First-principles data

* V,N-codoped polar orthorhombic ZrO2 (Pca2₁) with V on 6.25% of cation sites and N on 3.12% of anion sites, no applied stress, one quasirandom Zr30V2O62N2 supercell, single-domain homogeneous reversal by way of the T phase (P4_2/nmc): r2SCAN+rVV10 mean anion displacement between the two polarization states, relative to the cations 0.526 Å, effective charge per anion over the polarization reversal path -1.96 e
* polar o-Hf0.5Zr0.5O2 with 3.12% of the cations replaced by Sr and 1.56% of the O sites left vacant as compensation, (111) film, 0% biaxial strain, Zr16Hf15SrO63 SQS cell, homogeneous polarization switching via Pbcm with O crossing the cation planes: r2SCAN+rVV10 mean anion displacement between the two polarization states, relative to the cations 0.689 Å, effective charge per anion over the polarization reversal path -2.02 e